DFT results

| Compound | Symmetry | Case | Theory | Remark | Core-level Sn 3d binding-energy shift (relative to the perfect crystal) [eV] |
|---|---|---|---|---|---|
| rutile stannic oxide | P4_2/mnm | C at the O position (CO), charge +2, atom: Sn with 5 O at 2.00 to 2.08 Å, 2.2 Å from the defect | PBEsol ΔSCF on r2SCAN geometries | such values missed their lab check, which had only other elements | 0.75 |